According to MACE-MPA-0 (machine-learned potential), CoNiCu2 [P2/m] (1 + 1 superlattice) has a volume per atom of 11.4 Å³/atom.